Computed values

Within r2SCAN meta-GGA, the (11-20) Zn<sub>3</sub>Ga<sub>2</sub>N<sub>4</sub> surface [P6<sub>3</sub>/mmc, #194] is found to have a surface energy of 1.60 J/m².
Within r2SCAN meta-GGA, the (210) surface of Fe8Ga [I4/mmm] is found to have a surface energy of 2.32 J/m².
Within vdW-DF-cx, the (102) HfTe<sub>3</sub> surface [P2<sub>1</sub>/m, #11] (remark: perhaps lowered by a distortion) is found to have a surface energy of 0.36 J/m².
Within r2SCAN+rVV10, the (11-22) surface of LaAcO3 [P3m1] is found to have a surface energy of 1.18 J/m².
the (102) chalcopyrite BeCN<sub>2</sub> surface was studied in r2SCAN meta-GGA, where its surface energy equals 2.01 J/m².
the (116) V<sub>3</sub>WRe<sub>5</sub>Al surface [I4/mmm, #139] was studied in DFT-LDA, where its surface energy equals 3.73 J/m².
the (001) Sc<sub>15</sub>N<sub>17</sub> surface [I4mm, #107] was studied in r2SCAN+rVV10 (remark: may be polar), where its surface energy equals 1.52 J/m².
The (01-12) surface of Cs2Dy2SeS3 [R-3m] was studied in r2SCAN+rVV10, where its surface energy equals 0.47 J/m².